When the Nb_Mo-V_S defect pair in a free-standing 2H-MoS₂ monolayer is calculated with HSE06 hybrid DFT (remark: a lower bound, as the guest's own compounds aren't counted; not checked against measurements), the formation energy when neutral (Mo-rich, with Nb from bcc Nb) is 0.82 eV and the formation energy when neutral (S-rich, with Nb from bcc Nb) is -0.64 eV. When wurtzite ZnO with La on 4.17% of the cation sites and compensating vacancies on 2.08% of the cation sites (stress-free, one quasi-random Zn45La2O48 cell, single domain) is calculated with DFT (PBEsol) (remark: not checked against measurements), the piezoelectric constant e33 is 1.33 C/m², the piezoelectric constant e31 is -0.53 C/m², the piezoelectric constant e15 is -0.43 C/m² and the piezoelectric constant e31,f of a clamped film is -1.18 C/m². When the reaction Ti(N(CH3)2)4(g) + 3 Al(C2H5)3(g) → Al3Ti(s) + 4 CH3NCH2(g) + 9 C2H4(g) + 13/2 H2(g) is calculated with r2SCAN+rVV10//rev-vdW-DF2 (remark: this method missed its lab check, putting depositions too far uphill), the electronic reaction energy is 14.42 eV, the reaction free energy with each gas at 1 bar (200 °C) is 2.81 eV, the reaction free energy with each gas at 1 bar (300 °C) is 0.79 eV and the reaction free energy with each gas at 1 bar (400 °C) is -1.23 eV. We ran r2SCAN-D4//ωB97X-D3(BJ) on the gas-phase dissociation HiPr-amd → CH3CHNHC(CH3)NCH(CH3)2 + CH3 (parent molecule: N,N'-diisopropylacetamidine) (remark: not checked against measurements) and found that its bond dissociation energy at 0 K is 3.07 eV. When a Ga atom (neighbours O at 1.83, 1.83, 1.87 and 1.88 Å; nearest metal Ga at 2.96 Å; 2.4 Å from the defect) at interstitial H (charge +1; as a hydroxyl; nearest metals Ga at 2.4 Å, Zn at 2.5 Å, Zn at 2.7 Å, Zn at 2.8 Å and Ga at 3.0 Å) in InGaZnO₄ (amorphous) is calculated with HSE06 on r2SCAN geometries (remark: such values missed their lab check; a learned potential made the glass), the quadrupole coupling C_Q of ⁷¹Ga is 15.0 MHz and the field-gradient asymmetry η is 0.64. When MoF6 adsorbed on Ru (0001), bare (supercell area of 1.01 nm²) is calculated with rev-vdW-DF2//r2SCAN+rVV10 (remark: this method missed its lab check on desorption), the molecular adsorption energy (negative if bound) is -1.50 eV. When a Zn atom (bonded to 4 O; 3.34 Å from the defect) at interstitial H (charge +1; as a hydroxyl; nearest metals Zn at 2.4 Å, In at 2.5 Å, In at 2.8 Å, Ga at 2.9 Å and Zn at 2.9 Å) in amorphous 1:3:2 indium-gallium-zinc oxide is calculated with HSE06 on r2SCAN geometries (remark: such values missed their lab check; a learned potential made the glass), the quadrupole coupling C_Q of ⁶⁷Zn is 17.0 MHz. When one Cl2 molecule in organosilica glass (SiCOH) with Si:CH3 = 3:1 (model composition Si₃₀C₁₀O₅₅H₃₀) is calculated with r2SCAN+rVV10 (remark: not checked against measurements; the glass is a bond-switching model; in some cells a lower path may be missing, or the top is approximate, as no saddle converged), the barrier to permeation (highest point of the easiest path through the glass, relative to the free gas, median over 5 cells) is 0.45 eV, the barrier to permeation with zero-point energy (highest point of the easiest path through the glass, relative to the free gas, median over 5 cells) is 0.48 eV, the barrier to diffusion (highest point of the easiest path through the glass, relative to the lowest site, median over 5 cells) is 0.98 eV and the barrier to diffusion with zero-point energy (highest point of the easiest path through the glass, relative to the lowest site, median over 5 cells) is 1.00 eV. We ran r2SCAN ΔSCF on r2SCAN+rVV10 geometries on a C atom (bonded to H and 2 C, and to 2 W of the surface) of intact adsorbed hexafluoroacetylacetone (enol) on bare (110)-oriented tungsten surface (surface concentration Γ = 0.88 nm⁻²) (remark: not checked against measurements) and found that its core-level C 1s binding-energy shift (relative to C bonded to H and 2 C in gaseous Hhfac, after adding the adsorbate-free surface's work function) is -2.38 eV, its initial-state part of the C 1s shift (relative to C bonded to H and 2 C in gaseous Hhfac, after adding the adsorbate-free surface's work function) is 0.72 eV and its final-state (screening) part of the C 1s shift (relative to C bonded to H and 2 C in gaseous Hhfac, after adding the adsorbate-free surface's work function) is -3.10 eV. When dicarbonyl(cyclopentadienyl)(ethyl)ruthenium adsorbed on a full inhibitor layer of acetylacetone (enol) (bound by Hacac + NH2* → C5H7O2* + NH3; 3.4 per nm²) on amorphous Si₃N₄ with surface densities of 4.3 NH₂ and 4.3 NH per nm² (supercell area of 1.16 nm²) is calculated with rev-vdW-DF2//r2SCAN+rVV10 (remark: not checked against measurements; one patch of a glass that a learned potential made; the slab has a lower form), the molecular adsorption energy (negative if bound) is -0.58 eV. When the Te–vacancy pair (TeSi–VSi) in diamond cubic Si [No. 227] (charge +1, spin 1/2, about Cs symmetry, nucleus: Si with 4 Si at 2.34 to 2.38 Å, 5.94 Å from the atom with the most spin, mean of 2 alike) is calculated with DD-PBE0 on HSE06 geometries, the net spin on the atom (in its Voronoi cell) is 0.022 electrons. We ran DFT-LDA on wurtzite AlN with In on 50% of the cation sites (stress-free, one quasi-random Al24In24N48 cell, uniform polarization reversal through the layered hexagonal structure) (remark: not checked against measurements) and found that its switching barrier is 322.7 meV per formula unit, its energy of the reversed state relative to the start, with the dopants left in place is 1.0 meV per formula unit and its spontaneous polarization (half the charge switched along c) is 122.5 μC/cm². We ran RPBE//rev-vdW-DF2 on TaNBr* on the N-terminated ε-TaN(10-11) surface (remark: the same calculation in rev-vdW-DF2 missed its lab check) and found that its formation energy (against Ta(s), HBr(g), NH3(g) and H2(g)) is -2.40 eV. When N substituting for O complexed with Ta substituting for Hf (NO–TaHf) in m-HfO₂ (net charge 0, oxygen site of coordination number 4, defect symmetry C1) is calculated with r2SCAN meta-GGA, the bond length N-Ta (at the defect) is 1.976 Å and the net spin moment is 0 μB. When 1H-WS₂ monolayer, free-standing, with two side-by-side S vacancies in the upper S plane and one Mn atom (as adsorbed, incident from above, supercell with 79 atoms in the sheet) is calculated with r2SCAN+rVV10, the highest filled level relative to the vacuum (on the atom's side) is -5.48 eV and the lowest empty level relative to the vacuum (on the atom's side) is -4.33 eV. When W on Ga's site in β-Ga2O3 [C2/m] (charge +3, on the Ga site with 6 O at 1.94 to 2.07 Å, atom: O with 1 W at 1.94 Å and 3 Ga at 1.95 to 2.26 Å, 1.9 Å from the defect) is calculated with PBEsol ΔSCF on r2SCAN geometries (remark: such values missed their lab check), the core-level O 1s binding-energy shift (relative to the same site in the perfect crystal) is 1.44 eV and the core-level O 1s binding-energy shift (relative to the mean over O's sites in the perfect crystal) is 1.55 eV. We ran CCSD(T)//ωB97X-D3(BJ) on gaseous ZnClBr (name: bromochlorozinc) and found that its vertical ionization energy is 11.10 eV. When a free-standing (001) film of 2 cation layers cut from tetragonal (P42/nmc) Hf0.5Zr0.5O2 (indexed on a 3.6 × 3.6 × 5.2 Å cell, Hf and Zr in alternate planes, in-plane lattice relaxed, with areas as cut, bare, held to its symmetry) is calculated with one-shot HSE06 on r2SCAN+rVV10 orbitals and geometries (remark: not checked against measurements), the energy of the crystal that it was cut from relative to the bulk monoclinic (P21/c) phase is 125.5 meV per cation. We ran r2SCAN+rVV10 on Mo_2 cluster on the clean TiC(100) surface (most stable isomer lying flat on the surface) and found that its shortest Mo-Mo distance within the cluster is 2.11 Å, its shortest distance to a surface C atom is 1.99 Å, its net Bader charge on the cluster is 0.55 e, its net Hirshfeld spin moment on the cluster is 0.0 μB and its adhesion energy against the free cluster frozen in this shape (positive if bound) is 4.87 eV. We ran PBEsol ΔSCF on r2SCAN+rVV10 geometries on a surface Al atom (bonded to 6 Ru and 3 Al, and to O of the adsorbate; level with the adsorbate-free surface's top heavy atom; one of 2 alike) beside reacted SiMe3(OMe) (split into C3H9OSi (on Al and Ru) and CH3 (on Al and Ru)) on pristine RuAl (110) facet (surface concentration Γ = 1.00 nm⁻²) (remark: its lab check passed, but had no case like this; its calibration, in a metal, may not carry over; other products may be lower) and found that its core-level Al 2p3/2 binding energy (from the Fermi level, calibrated to one measured line) is 72.28 eV. We ran scalar-relativistic CCSD(T) on the isolated neutral O–Si diatomic system (lowest-lying state found, central collision (b = 0), energy in the centre-of-mass frame) (remark: not checked against measurements) and found that its distance of closest approach (at 1000 eV) is 0.318 Å and its distance of closest approach (at 3000 eV) is 0.1875 Å. When an ordered monolayer of the carboxylic acid C13H10O2 (R-COOH → RCOO* + ½ H2, R = biphenyl-4-yl) on bare (111)-oriented copper surface (3.64 molecules/nm², 1 per cell) is calculated with rev-vdW-DF2 (remark: not checked against measurements), the reaction energy per molecule (from the uncoated surface and the gas, negative if favourable) is -1.18 eV, the reaction energy per area (from the uncoated surface and the gas, negative if favourable) is -4.3 eV/nm² and the work function of the uncoated surface is 5.07 eV. We ran ωB97M-V//ωB97X-D3(BJ) on the gas-phase dissociative ionization e⁻ + W(NtBu)(NMe2) → W(NMe2) + NtBu⁺ (rearranged) + 2 e⁻ (remark: not checked against measurements; a ground state's spin is unsure) and found that its thermochemical threshold energy at 0 K is 11.12 eV. We ran r2SCAN meta-GGA on a struck O lattice atom in MgO [No. 225] (184-atom simulation box at 0 K, one trajectory at recoil energy 20.6 eV, 6 bonded Mg neighbours, knock-on direction tilted approx. 3° from [110] and 44° from the direction towards one of them, O atom 3.0 Å forward along the recoil axis and 0.2 Å off it) (remark: not checked against measurements) and found that its energy stored in the relaxed damage is 10.06 eV. When the gas-phase dissociation ZrMe(OMe)⁺ → Zr(OMe)⁺ + CH3 is calculated with ωB97M-V//ωB97X-D3(BJ) (remark: not checked against measurements), the dissociation energy at 0 K is 2.93 eV. We ran LAK on O interstitial in an Pt(111)/amorphous HfO₂/Pt(111) stack (1.9 Å from the outermost atomic plane of the electrode at interface 2, 9.9×10¹³ cm⁻²) (remark: one site in one model; run without spin) and found that its number of Bader electrons that the electrode gains from the defect is -0.86 and its Bader charge of the O atom is -1.18 e. We ran r2SCAN+rVV10 on wurtzite GaN with Gd on 33.3% of the cation sites ((0001) film at -1% biaxial strain, one quasi-random Ga32Gd16N48 cell, single domain) (remark: this method missed its lab check) and found that its piezoelectric constant d33,f of a clamped film (along its normal) is 5.57 pm/V. When a Si-on-C antisite defect complexed with a vacant C site (SiC–VC) in 4H-CSi [No. 186] (4H polytype, charge +2, C1 symmetry, local vibrational mode: the highest of 2, in a phonon gap) is calculated with PBEsol at r2SCAN's lattice (remark: its lab check passed, but had no case like this), the harmonic wavenumber is 648 cm-1. We ran RPBE//rev-vdW-DF2 on the reaction Ni(tmeda)Cl* → Ni(tmeda)* + Cl* on Ni/Si-terminated NiSi(111) (tmeda: tetramethylethylenediamine) (remark: no saddle, as the path falls straight to the products) and found that its energy of the proposed path's top above the adsorbed reactant is 0.01 eV. We ran LAK on r2SCAN geometries on an O atom (neighbours In at 2.08 Å (which has 4 O), In at 2.17 Å (5 O), In at 2.33 Å (6 O), In at 2.35 Å (5 O); 2.71 Å from the defect) at an O vacancy holding one H (charge +1; as H on metal; the missing O was bonded to 3 In and 1 Ga; nearest metals In at 2.0 Å, In at 2.2 Å, In at 2.3 Å, Ga at 2.8 Å and Zn at 3.2 Å) in amorphous 3:1:2 indium-gallium-zinc oxide (remark: such values missed their lab check; a learned potential made the glass) and found that its quadrupole coupling C_Q of ¹⁷O is 4.61 MHz and its field-gradient asymmetry η is 0.30. When wurtzite Al₀.₇₅Sc₀.₂₅N doped with 2.08% Gd on the cation sites (zero stress, one Al₃₅Sc₁₂GdN₄₈ special quasirandom structure (SQS)) is calculated with DFT (PBEsol), the longitudinal sound speed along c at open circuit is 8.77 km/s. When C on O's site next to Ge on Al's site in alpha-Al2O3 [R-3c] (charge -1, atom: Ge with 1 C at 1.78 Å and 5 O at 1.90 to 2.16 Å, part of the defect) is calculated with r2SCAN ΔSCF (remark: such values missed their lab check), the core-level Ge 2p binding-energy shift (relative to Ge on Al's site at charge +1) is -2.28 eV, the initial-state part of the Ge 2p shift (relative to Ge on Al's site at charge +1) is -1.93 eV and the final-state (screening) part of the Ge 2p shift (relative to Ge on Al's site at charge +1) is -0.35 eV.